DFT results

La4Se5S (space group Pm)
functional: PBEsol
remark: doubtful
low-frequency dielectric constant: 17.2

Hg3MgS2Se2 (space group Fmm2)
functional: PBEsol
remark: without LO-TO splitting
maximum zone-center phonon frequency (no LO-TO splitting): 327 cm-1